Crystal	System	Functional	r(Zn-Sb), bond formed, in the product geometry [Å]	r(C-Ga), bond formed, in the product geometry [Å]
clean GaSb (110)	reaction Zn(CH3)2(g) → ZnCH3* + CH3* (dissociative adsorption; ZnCH3 goes to the Sb atom and CH3 to the Ga atom) at two bonded surface atoms (bare Ga and bare Sb), periodic surface cell, 1.58 nm²	r2SCAN+rVV10	2.53	1.97